First-principles data

Q: What does r2SCAN+rVV10 give for a surface O atom (bonded to 3 La, and to Zr of the adsorbate; 0.4 Å below the adsorbate-free surface's top heavy atom) beside the adsorbed product of the step O-Zr(C5H5)(NMe2)2* + H2O → O-Zr(C5H5)(NMe2)(OH)* + HNMe2 (earlier: ZrCp(NMe2)3 binds at O-H and loses NMe2 as HNMe2) on hydroxyl-terminated hexagonal La2O3(0001) with a surface OH density of 10.0 nm⁻² (coverage = 0.83/nm2) (remark: one of several forms of this termination; the surface is metastable, as it has a lower form; the product may have lower forms)?
A: The shortest bond length O-La is 2.38 Å, the longest bond length O-La is 2.88 Å and the bond length O-Zr (to the adsorbate) is 1.98 Å.